Simulation summary

β-MoB2, point defect Ga_Mo, 1 in 8 by DFT (LDA) (remark: doubtful: it includes the strain energy of another functional's geometry) => substitution energy E_sub 3.40 eV
Pd5Ni (space group P4/mmm) by WC => density of states N(E) averaged over approximately E_F ± 0.2 eV 1.857 states/eV per atom, spin polarization around the Fermi energy -32.17 %, highest spin moment of any atom 0.887 μB
Cd2ZnS2Te (0 1 0) surface (space group Imm2), 8.4 Å film by SG4 => CBM depth below vacuum 4.03 eV
Ta3Mn3Co3Al2Ga (space group Imm2) by DFT-PBEsol => bulk modulus B 230 GPa